Relaxed structures from a DFT study of these cases:
- a Si dangling bond (backed by three N) with As in place of the Si near the interface of Si3N4 on the polar faces of GaN
- a Si dangling bond (backed by three N) near the interface of Si3N4 on the polar faces of GaN

They can include metastable forms and reference structures, such as a clean host or a free molecule. Learned potentials proposed many of the starting structures, and made any amorphous part.

A periodic cell (AsGa75H20N146Si49, charge +1, net moment 1 μB), relaxed in r2SCAN:
291
Lattice="11.4786 0 0 -0.4415 11.4701 0 -0.2932 -0.2245 23.9293" pbc="T T T"
H 7.238 10.305 0.022
N 10.159 1.233 0.444
N 0.031 6.632 0.545
N 9.181 4.407 0.687
N 6.989 1.969 0.792
N 3.837 2.719 0.839
N 0.758 3.572 0.837
N 6.129 4.985 0.764
N 2.167 8.861 0.823
N 10.536 9.639 0.775
N 4.298 11.097 0.782
N 1.682 0.445 0.895
N 3.053 5.78 0.89
N 8.3 7.359 0.923
N 5.262 8.083 0.889
N 7.415 10.407 1.01
Ga 8.732 2.504 1.254
Ga 10.128 7.842 1.346
Ga 9.228 10.975 1.317
Ga 6.531 0.278 1.449
Ga 0.379 1.701 1.37
Ga 5.694 3.177 1.411
Ga 10.945 4.881 1.422
Ga 4.762 6.269 1.415
Ga 1.772 7.04 1.37
Ga 0.833 10.168 1.384
Ga 3.394 0.912 1.466
Ga 2.576 4.078 1.471
Ga 7.845 5.565 1.461
Ga 3.917 9.342 1.492
Ga 6.997 8.618 1.558
N 0.354 1.745 3.339
N 8.794 2.507 3.268
N 10.966 4.835 3.34
N 1.691 7.093 3.349
N 10.105 7.85 3.307
N 9.219 10.941 3.294
N 6.531 0.2 3.4
N 3.472 0.952 3.407
N 5.652 3.263 3.369
N 2.568 4.007 3.408
N 7.873 5.553 3.379
N 4.811 6.319 3.381
N 3.908 9.367 3.409
N 0.814 10.128 3.352
N 7 8.615 3.461
Ga 1.679 0.454 3.993
Ga 10.086 1.238 3.994
Ga 7.011 1.999 3.962
Ga 3.901 2.74 4.033
Ga 0.8 3.515 4.003
Ga 9.208 4.27 3.983
Ga 6.101 5.032 4.021
Ga 3.023 5.811 3.988
Ga -0.056 6.605 4.017
Ga 8.35 7.338 4.016
Ga 2.123 8.866 4.021
Ga 10.527 9.649 3.974
Ga 7.454 10.429 4.006
Ga 5.228 8.087 4.057
Ga 4.345 11.158 4.058
N 7.006 1.989 5.931
N 9.214 4.276 5.933
N 3.021 5.807 5.948
N 10.529 9.649 5.932
N 1.687 0.458 5.96
N 10.092 1.225 5.955
N 3.901 2.744 5.98
N 0.809 3.511 5.955
N 6.113 5.035 5.961
N -0.066 6.584 5.961
N 8.343 7.346 5.956
N 5.225 8.096 5.99
N 2.129 8.877 5.967
N 7.453 10.416 5.957
N 4.342 11.161 5.999
Ga 6.56 0.21 6.598
Ga 3.445 0.966 6.623
Ga 0.378 1.732 6.625
Ga 8.762 2.494 6.586
Ga 5.673 3.245 6.593
Ga 2.576 4.025 6.602
Ga 10.978 4.79 6.591
Ga 7.883 5.555 6.563
Ga 4.783 6.301 6.601
Ga 1.711 7.087 6.594
Ga 10.102 7.88 6.599
Ga 7.003 8.626 6.575
Ga 3.894 9.372 6.612
Ga 0.808 10.152 6.621
Ga 9.215 10.912 6.608
N 8.76 2.497 8.538
N 5.667 3.237 8.546
N 10.993 4.791 8.543
N 7.88 5.566 8.501
N 4.788 6.288 8.549
N 1.719 7.088 8.537
N 10.109 7.905 8.549
N 6.996 8.627 8.519
N 6.548 0.194 8.56
N 3.445 0.967 8.578
N 0.39 1.728 8.598
N 2.578 4.018 8.562
N 3.892 9.357 8.551
N 0.817 10.149 8.592
N 9.216 10.909 8.568
Ga 9.205 4.301 9.126
Ga -0.054 6.602 9.136
Ga 8.335 7.355 9.119
Ga 5.235 8.083 9.139
Ga 10.087 1.227 9.194
Ga 6.994 1.978 9.186
Ga 3.898 2.749 9.214
Ga 0.832 3.514 9.239
Ga 6.129 5.018 9.156
Ga 3.014 5.8 9.198
Ga 2.135 8.86 9.22
Ga 7.445 10.396 9.184
Ga 4.319 11.141 9.174
Ga 1.707 0.442 9.284
Ga 10.546 9.679 9.28
N 8.346 7.376 11.035
N 10.066 1.242 11.136
N 9.199 4.339 11.051
N 6.143 4.984 11.111
N -0.058 6.635 11.057
N 5.247 8.044 11.078
N 4.279 11.091 11.112
N 6.995 1.958 11.156
N 3.899 2.754 11.177
N 0.831 3.526 11.242
N 3.008 5.798 11.152
N 2.147 8.83 11.179
N 7.433 10.391 11.153
N 1.719 0.427 11.27
N 10.556 9.741 11.315
Ga 10.96 4.868 11.647
Ga 6.48 0.15 11.71
Ga 8.776 2.562 11.695
Ga 7.875 5.622 11.712
Ga 4.802 6.251 11.702
Ga 10.092 7.897 11.729
Ga 7.001 8.586 11.7
Ga 3.933 9.281 11.747
Ga 5.674 3.215 11.767
Ga 1.676 7.051 11.811
Ga 3.493 0.957 11.863
Ga 0.351 1.709 11.854
Ga 2.607 4.045 11.906
Ga 9.13 10.997 11.862
Ga 0.927 10.101 12.004
H 3.775 1.118 13.445
H 0.208 1.53 13.393
N 6.113 -0.021 13.543
N 8.942 2.946 13.55
N 10.79 5.198 13.581
N 8.078 5.773 13.633
N 5.009 6.098 13.607
N 9.999 7.815 13.629
N 6.984 8.279 13.593
N 1.413 7.104 13.741
N 4.06 8.673 13.745
N 2.975 4.259 13.817
N 9.035 -0.017 13.93
N 5.589 3.126 13.876
H -0.02 4.53 13.995
N 1.561 9.795 13.96
H 6.567 3.367 14.083
Si 9.148 4.568 14.077
Si 8.401 7.416 14.149
H 4.263 9.613 14.123
Si 5.497 7.612 14.198
Si -0.217 6.829 14.261
H 0.459 2.665 14.446
Si 4.596 4.64 14.372
Si 2.388 8.325 14.484
H 9.335 10.957 14.476
Si 5.618 1.312 14.565
Si 6.971 11.156 14.614
Si 8.842 1.702 14.703
N 0.552 3.405 15.148
N 7.265 1.358 15.276
Si 2.159 3.927 15.293
Si 0.894 10.586 15.251
N 1.525 0.797 15.496
N 9.207 4.328 15.747
N 10.671 10.639 15.678
N 4.659 0.468 15.895
N 10.101 1.833 15.903
N 3.345 2.758 15.862
N 5.697 7.64 15.909
N 8.47 7.852 15.859
N 6.591 10.166 15.929
N -0.378 6.787 16.011
N 4.728 4.827 16.098
Si 10.613 3.456 16.171
N 2.808 8.033 16.174
Si -0.102 0.798 16.278
Si 3.023 1.169 16.264
H 9.085 5.138 16.34
N 1.959 5.266 16.409
Si 7.04 8.581 16.449
Si 9.816 7.586 16.89
Si 4.381 7.927 16.906
N 1.29 10.023 16.894
Si 5.276 10.864 16.918
Si 4.555 3.341 16.992
H 6.432 2.053 17.068
Si 3.458 5.397 17.211
Si 0.496 5.753 17.162
Si -0.362 10.193 17.3
N 4.246 9.58 17.525
N 11.082 4.199 17.611
Si 2.51 9.163 17.605
N 5.702 2.353 17.721
N 2.598 1.351 17.916
N 10.303 8.911 17.938
N -0.14 0.313 18.003
N 9.416 6.41 18.07
N 4.077 6.696 18.108
N 6.854 0.116 18.174
N 3.498 3.992 18.194
N 7.082 8.761 18.162
H 2.016 0.62 18.302
H 8.752 2.129 18.627
As 7.729 5.965 18.561
N 0.587 6.736 18.6
Si 2.671 2.721 18.939
Si 7.371 10.355 18.885
Si 10.063 3.878 19.046
N 9.64 2.198 19.119
Si 5.917 1.266 19.161
N 8.352 4.403 19.32
N 2.103 8.842 19.335
Si 10.361 0.678 19.419
Si 10.541 6.489 19.382
N 8.979 10.665 19.502
Si 10.105 9.284 19.642
Si 6.502 8.123 19.742
Si 4.276 6.283 19.836
Si 1.593 7.262 19.943
N 4.977 -0.071 19.955
N 1.301 3.021 19.969
N 3.815 2.293 20.119
N 10.922 4.959 20.083
N 5.425 4.896 20.163
N 2.561 5.856 20.268
N 7.477 6.848 20.276
N 9.882 7.757 20.308
N 4.886 7.929 20.28
N 6.637 9.757 20.324
N 6.4 2.47 20.375
Si 7.12 4.035 20.442
N 2.138 0.315 20.5
Si 1.124 4.648 20.614
N -0.033 9.877 20.599
Si 1.714 10.058 20.581
Si 3.772 0.732 20.796
Si 4.897 3.361 20.758
Si 4.778 9.735 20.809
N 10.985 0.93 21.135
Si 1.125 1.589 21.054
H -0.396 10.688 21.116
Si 8.687 7.357 21.469
H 0.155 8.227 21.523
N 0.696 7.362 21.563
N 3.132 9.878 21.679
Si 7.26 10.09 21.922
N 8.361 0.282 22.151
N 7.364 4.298 22.178
N 0.779 4.824 22.326
N 8.205 8.739 22.321
N 4.512 3.638 22.414
N 9.549 6.019 22.366
N 5.527 10.143 22.411
H 7.561 0.82 22.506
N 4.071 0.936 22.474
Si 9.799 1.256 22.5
N 1.666 2.284 22.547
N 10.119 3.03 22.523
H 5.491 6.118 22.561
Si -0.165 6.233 22.652
Si 8.969 4.394 22.841
Si 5.786 4.722 22.944
Si 3.428 2.404 23.047
Si 0.373 3.347 23.044
Si 4.05 10.826 22.961
H 1.933 8.63 23.73
H 10.164 9.394 23.684
H 7.952 7.29 23.841
H 5.01 7.915 23.799

A periodic cell (AsGa75H20N146Si49, charge +2), relaxed in r2SCAN:
291
Lattice="11.4786 0 0 -0.4415 11.4701 0 -0.2932 -0.2245 23.9293" pbc="T T T"
H 7.241 10.301 0.022
N 10.159 1.232 0.444
N 0.03 6.633 0.544
N 9.181 4.404 0.687
N 6.989 1.968 0.794
N 3.838 2.719 0.837
N 0.758 3.57 0.838
N 6.129 4.983 0.762
N 2.167 8.862 0.824
N 10.536 9.639 0.777
N 4.297 11.096 0.782
N 1.682 0.446 0.889
N 3.051 5.779 0.904
N 8.3 7.357 0.925
N 5.262 8.084 0.888
N 7.415 10.406 1.01
Ga 8.734 2.501 1.26
Ga 9.228 10.973 1.322
Ga 0.378 1.697 1.375
Ga 5.693 3.176 1.415
Ga 10.944 4.879 1.427
Ga 4.769 6.272 1.418
Ga 1.765 7.047 1.377
Ga 10.126 7.845 1.352
Ga 0.833 10.171 1.387
Ga 6.531 0.274 1.454
Ga 3.392 0.91 1.469
Ga 2.573 4.068 1.475
Ga 7.846 5.564 1.464
Ga 3.917 9.342 1.496
Ga 6.997 8.617 1.562
N 0.354 1.745 3.34
N 8.794 2.507 3.268
N 10.965 4.835 3.341
N 1.692 7.093 3.349
N 10.105 7.85 3.308
N 9.219 10.941 3.296
N 6.532 0.201 3.401
N 3.471 0.952 3.408
N 5.653 3.263 3.368
N 2.568 4.009 3.408
N 7.872 5.552 3.379
N 4.809 6.319 3.378
N 3.908 9.368 3.41
N 0.815 10.13 3.353
N 7 8.615 3.462
Ga 1.679 0.455 3.999
Ga 10.086 1.238 3.997
Ga 7.012 1.998 3.967
Ga 3.902 2.739 4.035
Ga 0.798 3.515 4.006
Ga 9.207 4.27 3.987
Ga 6.102 5.032 4.023
Ga 3.023 5.812 3.994
Ga -0.057 6.605 4.02
Ga 8.35 7.338 4.019
Ga 2.123 8.868 4.024
Ga 10.527 9.65 3.977
Ga 7.455 10.429 4.01
Ga 5.229 8.088 4.06
Ga 4.346 11.159 4.06
N 7.007 1.991 5.933
N 9.215 4.277 5.934
N 10.53 9.651 5.933
N 1.687 0.46 5.963
N 10.093 1.227 5.955
N 3.901 2.746 5.98
N 0.81 3.512 5.956
N 6.113 5.036 5.961
N 3.021 5.808 5.95
N -0.065 6.585 5.962
N 8.344 7.347 5.956
N 5.225 8.097 5.99
N 2.128 8.879 5.968
N 7.454 10.417 5.958
N 4.342 11.163 6
Ga 6.561 0.211 6.6
Ga 3.446 0.968 6.625
Ga 0.379 1.733 6.628
Ga 8.763 2.495 6.588
Ga 5.674 3.247 6.595
Ga 2.576 4.027 6.604
Ga 10.979 4.792 6.592
Ga 7.885 5.556 6.564
Ga 4.784 6.303 6.603
Ga 1.711 7.089 6.596
Ga 10.103 7.881 6.6
Ga 7.004 8.627 6.576
Ga 3.894 9.373 6.612
Ga 0.808 10.154 6.624
Ga 9.216 10.914 6.609
N 8.761 2.498 8.54
N 5.668 3.239 8.546
N 10.994 4.792 8.544
N 7.881 5.568 8.501
N 4.789 6.291 8.55
N 1.72 7.09 8.538
N 10.111 7.907 8.549
N 6.998 8.628 8.518
N 6.549 0.196 8.56
N 3.447 0.97 8.58
N 0.392 1.73 8.6
N 2.579 4.021 8.563
N 3.893 9.359 8.551
N 0.819 10.153 8.595
N 9.218 10.912 8.568
Ga 9.206 4.302 9.125
Ga -0.053 6.604 9.135
Ga 8.336 7.357 9.117
Ga 5.237 8.086 9.138
Ga 10.088 1.229 9.194
Ga 6.996 1.979 9.185
Ga 3.899 2.753 9.214
Ga 0.834 3.516 9.24
Ga 6.131 5.02 9.153
Ga 3.015 5.803 9.197
Ga 2.136 8.862 9.219
Ga 7.447 10.398 9.181
Ga 4.321 11.143 9.171
Ga 1.709 0.447 9.285
Ga 10.547 9.682 9.278
N 8.348 7.379 11.036
N 10.069 1.245 11.137
N 9.201 4.341 11.052
N 6.146 4.987 11.109
N -0.056 6.637 11.058
N 5.249 8.047 11.078
N 4.28 11.094 11.111
N 6.997 1.958 11.157
N 3.901 2.759 11.18
N 0.833 3.53 11.244
N 3.011 5.801 11.152
N 2.149 8.833 11.18
N 7.436 10.393 11.151
N 1.725 0.433 11.279
N 10.558 9.743 11.316
Ga 10.962 4.87 11.644
Ga 6.484 0.15 11.703
Ga 8.777 2.564 11.693
Ga 7.877 5.625 11.705
Ga 4.805 6.253 11.697
Ga 10.094 7.9 11.724
Ga 7.003 8.59 11.698
Ga 3.935 9.283 11.741
Ga 5.678 3.22 11.763
Ga 1.677 7.053 11.805
Ga 3.502 0.963 11.857
Ga 0.352 1.715 11.857
Ga 2.608 4.05 11.907
Ga 9.132 11 11.857
Ga 0.928 10.105 11.997
H 0.206 1.537 13.397
N 6.109 -0.036 13.536
H 3.837 1.138 13.453
N 8.938 2.949 13.551
N 10.791 5.199 13.581
N 8.079 5.778 13.631
N 5.017 6.097 13.605
N 9.999 7.813 13.629
N 6.984 8.285 13.595
N 1.414 7.106 13.741
N 4.059 8.672 13.746
N 2.974 4.269 13.818
N 9.03 -0.014 13.929
N 5.588 3.13 13.871
H -0.019 4.53 13.992
N 1.561 9.794 13.96
H 6.566 3.364 14.086
Si 9.149 4.568 14.075
Si 8.399 7.42 14.148
H 4.265 9.613 14.118
Si 5.498 7.615 14.196
Si -0.217 6.827 14.26
H 0.456 2.667 14.445
Si 4.597 4.638 14.366
Si 5.591 1.305 14.537
Si 2.39 8.328 14.477
H 9.329 10.958 14.473
Si 6.965 11.156 14.609
Si 8.831 1.702 14.7
N 0.551 3.404 15.153
Si 0.888 10.583 15.249
N 7.247 1.357 15.263
Si 2.159 3.926 15.287
N 1.518 0.794 15.496
N 9.207 4.334 15.747
N 10.665 10.636 15.678
N 4.65 0.462 15.892
N 10.091 1.833 15.906
N 3.34 2.754 15.865
N 5.697 7.638 15.91
N 8.47 7.852 15.86
N 6.588 10.165 15.928
N -0.376 6.788 16.013
N 4.729 4.823 16.097
Si 10.609 3.454 16.169
N 2.81 8.031 16.174
Si -0.111 0.797 16.274
Si 3.015 1.165 16.263
H 9.089 5.148 16.335
N 1.961 5.264 16.415
Si 7.039 8.582 16.445
Si 9.816 7.586 16.889
Si 4.383 7.921 16.906
N 1.284 10.019 16.894
Si 5.274 10.867 16.909
Si 4.553 3.336 16.983
H 6.427 2.044 17.061
Si 3.464 5.394 17.21
Si 0.493 5.75 17.16
Si -0.367 10.194 17.299
N 4.24 9.579 17.518
N 11.079 4.199 17.612
Si 2.504 9.161 17.604
N 5.692 2.336 17.714
N 2.59 1.346 17.916
N 10.301 8.909 17.941
N -0.144 0.312 18.003
N 9.416 6.416 18.077
N 4.078 6.694 18.108
N 6.848 0.111 18.172
N 3.503 3.99 18.195
N 7.08 8.76 18.16
H 1.991 0.625 18.294
H 8.76 2.126 18.614
As 7.731 5.957 18.555
N 0.585 6.733 18.603
Si 2.671 2.716 18.937
Si 7.369 10.355 18.884
Si 10.066 3.873 19.046
N 9.639 2.196 19.122
Si 5.908 1.26 19.157
N 8.357 4.403 19.321
N 2.103 8.838 19.334
Si 10.361 0.678 19.422
Si 10.543 6.485 19.386
N 8.977 10.665 19.502
Si 10.1 9.29 19.638
Si 6.503 8.128 19.736
Si 4.278 6.282 19.833
Si 1.595 7.26 19.94
N 4.975 -0.08 19.954
N 1.307 3.018 19.972
N 3.826 2.284 20.106
N 10.93 4.956 20.083
N 5.431 4.897 20.155
N 2.564 5.856 20.27
N 7.49 6.859 20.271
N 9.873 7.759 20.313
N 4.89 7.926 20.279
N 6.638 9.758 20.324
N 6.4 2.469 20.363
Si 7.128 4.028 20.443
N 2.137 0.311 20.498
Si 1.133 4.645 20.619
N -0.036 9.87 20.601
Si 1.713 10.054 20.582
Si 3.771 0.728 20.795
Si 4.897 3.362 20.752
Si 4.778 9.732 20.812
N 10.984 0.925 21.137
Si 1.123 1.584 21.056
H -0.402 10.676 21.128
N 0.678 7.357 21.55
Si 8.685 7.355 21.488
H 0.154 8.232 21.524
N 3.129 9.873 21.679
Si 7.257 10.092 21.925
N 8.359 0.282 22.152
N 7.364 4.294 22.175
N 0.78 4.823 22.328
N 8.201 8.738 22.326
N 4.511 3.635 22.408
N 9.549 6.014 22.365
N 5.524 10.141 22.41
H 7.561 0.817 22.518
N 4.073 0.934 22.47
Si 9.799 1.253 22.506
N 1.668 2.282 22.546
N 10.121 3.028 22.519
H 5.491 6.113 22.554
Si -0.167 6.229 22.66
Si 8.968 4.387 22.845
Si 5.786 4.72 22.945
Si 3.429 2.4 23.048
Si 0.373 3.344 23.047
Si 4.049 10.825 22.966
H 1.934 8.634 23.732
H 10.167 9.396 23.686
H 7.948 7.288 23.845
H 5.011 7.917 23.797

A periodic cell (AsGa75H20N146Si49), relaxed in r2SCAN:
291
Lattice="11.4786 0 0 -0.4415 11.4701 0 -0.2932 -0.2245 23.9293" pbc="T T T"
H 7.253 10.277 0.024
N 10.156 1.223 0.426
N 0.05 6.632 0.565
N 9.183 4.411 0.694
N 1.689 0.432 0.836
N 6.989 1.981 0.833
N 3.853 2.725 0.805
N 0.766 3.566 0.831
N 6.132 4.993 0.803
N 2.174 8.857 0.836
N 10.546 9.635 0.796
N 4.305 11.091 0.775
N 3.066 5.778 0.865
N 8.307 7.355 0.95
N 5.268 8.084 0.907
N 7.417 10.405 1.012
Ga 8.738 2.492 1.242
Ga 0.402 1.675 1.343
Ga 9.232 10.968 1.315
Ga 6.529 0.278 1.431
Ga 3.38 0.914 1.428
Ga 5.686 3.177 1.419
Ga 2.593 4.08 1.448
Ga 10.959 4.872 1.423
Ga 4.753 6.271 1.433
Ga 1.797 7.032 1.377
Ga 10.144 7.842 1.36
Ga 0.848 10.184 1.383
Ga 7.849 5.558 1.484
Ga 3.92 9.347 1.497
Ga 6.999 8.62 1.57
N 0.355 1.74 3.327
N 8.802 2.505 3.27
N 10.97 4.831 3.343
N 10.107 7.846 3.321
N 9.22 10.938 3.298
N 6.533 0.195 3.396
N 3.475 0.952 3.39
N 5.65 3.264 3.38
N 2.571 4.001 3.398
N 7.877 5.548 3.399
N 4.814 6.32 3.399
N 1.696 7.089 3.36
N 3.91 9.366 3.417
N 0.817 10.123 3.361
N 7.003 8.612 3.473
Ga 7.013 1.995 3.947
Ga 1.685 0.452 3.975
Ga 10.093 1.237 3.988
Ga 3.898 2.733 4.026
Ga 0.806 3.505 3.99
Ga 9.214 4.263 3.987
Ga 6.1 5.029 4.028
Ga 3.024 5.802 3.985
Ga -0.049 6.6 4.019
Ga 8.353 7.335 4.025
Ga 2.123 8.864 4.023
Ga 10.532 9.649 3.974
Ga 7.454 10.431 4.005
Ga 4.343 11.163 4.048
Ga 5.228 8.087 4.063
N 7.006 1.985 5.927
N 9.214 4.271 5.939
N 10.527 9.646 5.937
N 1.686 0.456 5.955
N 10.092 1.221 5.956
N 3.898 2.74 5.979
N 0.808 3.506 5.951
N 6.113 5.03 5.97
N 3.019 5.801 5.951
N -0.067 6.579 5.966
N 8.342 7.342 5.965
N 5.224 8.094 5.997
N 2.127 8.873 5.972
N 7.452 10.413 5.96
N 4.339 11.16 5.996
Ga 6.556 0.207 6.593
Ga 3.442 0.963 6.619
Ga 0.378 1.728 6.62
Ga 8.76 2.487 6.584
Ga 5.671 3.238 6.588
Ga 2.574 4.019 6.598
Ga 10.979 4.783 6.59
Ga 7.883 5.549 6.564
Ga 4.78 6.297 6.599
Ga 1.711 7.083 6.593
Ga 10.103 7.876 6.6
Ga 7.001 8.624 6.576
Ga 3.891 9.372 6.61
Ga 0.807 10.151 6.616
Ga 9.214 10.909 6.607
N 8.754 2.489 8.54
N 5.662 3.229 8.543
N 10.989 4.784 8.545
N 7.877 5.559 8.503
N 4.783 6.283 8.547
N 1.715 7.085 8.537
N 6.992 8.622 8.521
N 6.542 0.188 8.558
N 3.44 0.962 8.577
N 0.384 1.722 8.598
N 2.573 4.013 8.558
N 10.107 7.901 8.551
N 3.887 9.353 8.55
N 0.813 10.147 8.591
N 9.21 10.905 8.571
Ga 9.201 4.292 9.125
Ga -0.057 6.596 9.133
Ga 8.33 7.35 9.114
Ga 5.228 8.078 9.136
Ga 10.082 1.222 9.196
Ga 6.986 1.971 9.185
Ga 3.892 2.745 9.216
Ga 0.831 3.507 9.239
Ga 6.122 5.01 9.151
Ga 3.009 5.794 9.197
Ga 2.13 8.857 9.22
Ga 7.438 10.393 9.183
Ga 4.313 11.137 9.173
Ga 1.703 0.439 9.285
Ga 10.543 9.676 9.279
N 8.34 7.37 11.03
N 10.056 1.236 11.141
N 9.193 4.327 11.055
N 6.134 4.973 11.103
N 2.999 5.792 11.144
N -0.064 6.627 11.054
N 5.236 8.038 11.073
N 4.27 11.086 11.11
N 6.983 1.947 11.156
N 3.887 2.75 11.174
N 0.824 3.519 11.238
N 2.139 8.83 11.18
N 7.424 10.385 11.153
N 1.711 0.424 11.274
N 10.55 9.736 11.315
Ga 10.96 4.858 11.638
Ga 6.469 0.14 11.717
Ga 8.758 2.551 11.693
Ga 7.861 5.616 11.699
Ga 4.791 6.24 11.701
Ga 10.087 7.891 11.72
Ga 6.988 8.578 11.693
Ga 3.926 9.276 11.75
Ga 5.66 3.206 11.775
Ga 1.674 7.046 11.806
Ga 3.487 0.957 11.864
Ga 0.345 1.707 11.856
Ga 2.597 4.045 11.93
Ga 9.121 10.987 11.862
Ga 0.922 10.099 12.014
H 3.781 1.108 13.448
H 0.195 1.533 13.397
N 6.089 -0.052 13.546
N 8.905 2.93 13.559
N 10.793 5.18 13.579
N 8.08 5.762 13.616
N 5.006 6.08 13.596
N 9.992 7.805 13.621
N 6.971 8.262 13.581
N 1.399 7.119 13.727
N 4.048 8.665 13.745
N 2.938 4.258 13.81
N 9.017 -0.039 13.933
N 5.569 3.107 13.858
H -0.013 4.519 13.999
Si 9.144 4.549 14.044
N 1.548 9.811 13.97
H 6.542 3.347 14.08
Si 8.39 7.408 14.127
H 4.262 9.603 14.123
Si -0.215 6.825 14.242
Si 5.485 7.588 14.19
Si 4.554 4.623 14.353
H 0.438 2.658 14.47
Si 2.37 8.332 14.48
H 9.32 10.941 14.482
Si 5.571 1.285 14.57
Si 6.945 11.127 14.619
Si 8.813 1.67 14.699
N 0.547 3.388 15.18
N 7.238 1.331 15.266
Si 2.177 3.883 15.287
Si 0.89 10.607 15.266
N 1.515 0.815 15.523
N 9.236 4.402 15.742
N 10.664 10.659 15.693
N 8.464 7.846 15.838
N 4.637 0.42 15.902
N 10.064 1.843 15.899
N 3.373 2.724 15.862
N 5.683 7.606 15.905
N 6.577 10.119 15.924
N -0.381 6.776 15.998
N 4.725 4.806 16.08
H 9.467 5.329 16.08
Si 10.602 3.446 16.184
N 2.772 8.028 16.165
Si -0.118 0.826 16.28
Si 3.018 1.168 16.311
N 1.948 5.228 16.43
Si 7.023 8.543 16.461
Si 9.839 7.646 16.848
Si 4.352 7.904 16.888
N 1.287 10.049 16.913
Si 5.257 10.823 16.915
Si 4.569 3.308 16.988
H 6.464 2.034 17.07
Si 3.465 5.361 17.2
Si 0.497 5.744 17.176
Si -0.363 10.241 17.323
N 4.235 9.54 17.514
N 11.028 4.201 17.635
Si 2.5 9.159 17.605
N 5.719 2.314 17.712
As 7.843 5.566 17.922
N 10.308 8.931 17.927
N -0.17 0.371 18.01
N 2.618 1.368 17.96
N 9.363 6.454 18.009
N 6.841 0.017 18.148
N 4.056 6.68 18.083
N 3.553 3.998 18.21
N 7.1 8.659 18.188
H 2.098 0.626 18.402
N 0.517 6.742 18.604
Si 7.368 10.288 18.881
Si 2.749 2.743 18.991
Si 10.034 3.87 19.092
Si 5.968 1.179 19.157
N 9.545 2.228 19.181
N 8.314 4.54 19.33
N 2.086 8.835 19.329
Si 10.32 0.709 19.429
Si 10.467 6.474 19.387
H 8.573 2.25 19.537
N 8.973 10.667 19.474
Si 10.096 9.304 19.638
Si 4.224 6.275 19.807
Si 6.518 8.052 19.792
N 4.93 -0.171 19.912
Si 1.546 7.274 19.937
N 1.329 3.037 19.964
N 10.893 4.967 20.102
N 3.902 2.338 20.161
N 5.455 4.958 20.158
N 2.517 5.867 20.244
N 4.868 7.897 20.25
N 9.788 7.769 20.264
N 6.668 9.698 20.34
N 6.538 2.194 20.384
N 2.166 0.324 20.506
Si 1.123 4.652 20.611
Si 7.15 5.137 20.561
N 7.388 6.841 20.639
N -0.033 9.882 20.585
Si 1.729 10.064 20.59
Si 5.238 3.229 20.725
Si 3.818 0.753 20.767
Si 4.757 9.696 20.799
N 10.997 0.939 21.141
Si 1.145 1.597 21.053
H -0.4 10.694 21.104
H 0.139 8.257 21.53
N 0.66 7.379 21.55
Si 8.727 7.464 21.587
N 3.117 9.816 21.703
H 7.589 1.002 21.752
Si 7.27 10.159 21.928
N 8.345 0.357 22.061
N 7.364 4.501 22.189
N 0.779 4.84 22.322
N 4.682 3.551 22.385
N 9.578 6.078 22.407
N 8.331 8.9 22.378
N 5.526 10.12 22.395
N 4.079 0.903 22.457
Si 9.783 1.279 22.492
N 1.699 2.314 22.528
N 10.114 3.057 22.521
H 5.361 6.11 22.623
Si -0.141 6.25 22.673
Si 8.978 4.436 22.857
Si 4.043 10.8 22.949
Si 3.491 2.406 22.997
Si 0.395 3.354 23.037
Si 5.767 4.735 22.991
H 1.948 8.636 23.744
H 10.151 9.396 23.705
H 5.009 7.911 23.816
H 7.949 7.251 23.869
